We ran DFT (PBEsol) on MnAsTe2 (R-3m) (1 + 1 superlattice) and found that its formation energy is 0.16 eV per atom.
When ordered Ba₀.₅Ca₀.₅Ag₂Ge₂ (P4/mmm) (SL with (m, n) = (1, 1)) is calculated with PET-MAD-S 1.6 (machine-learned potential), the bulk modulus K is 67 GPa.